DFT results

rhombohedral BaGeNi2 (space group R-3m, no. 166) by vdW-DF -> density of states within about 0.2 eV of the Fermi energy 0.786 states/eV per atom, Fermi velocity averaged over the Fermi surface 3.851 10⁵ m/s
Sc3Ag4Ge2 (space group P31m), neutral Ag vacancy (12-fold site), 27-atom cell, from the pure elements by DFT (r2SCAN) -> E_f 0.37 eV
monoclinic AgCoCu (space group C2/m, no. 12), neutral antisite Cu on the Co sublattice, supercell size: 36 atoms by hybrid DFT (HSE06) -> density of states within about 0.4 eV of the Fermi energy 0.244 states/eV per atom, spin polarization near the Fermi level -19.90 %, cell spin magnetic moment 21.65 μB, maximum spin magnetic moment on a single atom 2.083 μB
triclinic Ag4S6SeTeTl4 (space group P1, no. 1) by PET-MAD-S 1.6 (machine-learned potential) -> ΔHf -0.24 eV/atom
tetragonal Pt4Sc5Zn (space group P4/mmm, no. 123) by r²SCAN+rVV10 -> ΔHf -1.14 eV/atom
rhombohedral Hf2Te3 (space group R-3, no. 148) by DFT (PBEsol) -> calculated band-gap energy 0.00 eV
CdSe5Sn4, (001) surface slab, approx. thickness: 15 Å, orientation: {100} (parent cubic basis), substitution: S for outermost Se by hybrid DFT (HSE06) (remark: doubtful) -> workfunction 4.07 eV
orthorhombic AlPt4Sc2Si (space group Amm2, no. 38), (010) slab, 8.8-Å-thick slab by r²SCAN+SOC -> workfunction 4.12 eV
MgZrRuRh (space group F-43m), (110) surface, 4.5 Å film by r²SCAN+D3(BJ)-ATM (remark: doubtful: it includes the strain energy of another functional's geometry) -> surface energy γ 2.13 J/m²
tetragonal ordered Ta0.75Nb0.25Co2 (space group P-4m2, no. 115), Mo replacing Ta (next to 12 Co and 4 Ta), 1/6 substitution by DFT (PBEsol) -> density of states within about 0.4 eV of the Fermi energy 1.484 states/eV per atom, cell spin magnetic moment 0.000 μB, maximum spin magnetic moment on a single atom 0.000 μB
rhombohedral AuClCsRb (space group R3m, no. 160), (11-20) slab, 14.4-Å-thick slab by hybrid DFT (HSE06) -> avg. NN distance rNN 3.370 Å, film thickness measured between the outermost atomic centers 12.61 Å, minimum interatomic distance 3.231 Å
HgTcF6 (space group C2/m) by r²SCAN+D3(BJ) -> lattice parameter a 5.512 Å, unit cell dimension b 7.788 Å, c-axis lattice parameter 5.481 Å, mass per unit volume 5.963 g cm⁻³, avg. NN distance rNN 1.963 Å, mean interatomic distance between technetium and its 6 nearest neighbouring atoms 1.916 Å
tetragonal CdMgO4Zn2 (space group I-42m, no. 121), neutral Mg-site vacancy, supercell size: 32 atoms by DFT (PBEsol) -> cell spin magnetic moment 1.937 μB, maximum spin magnetic moment on a single atom 0.284 μB
monoclinic GaGeSe (space group C2/m, no. 12) by rVV10 -> shear modulus (VRH average) 20.60 GPa, modulus of elasticity (Hill average) 52.09 GPa, ν (Hill average) 0.264
SrHSBr (space group P63mc), (11-20) surface, 9.3 Å film by rev-vdW-DF2 (remark: doubtful: it includes the strain energy of another functional's geometry) -> surface energy γ 0.37 J/m²
tetragonal PdY3Zn2 (space group P4/mmm, no. 123), (110) slab, 5.0-Å-thick slab by optB88-vdW (remark: doubtful: it includes the strain energy of another functional's geometry) -> surface energy γ 1.24 J/m²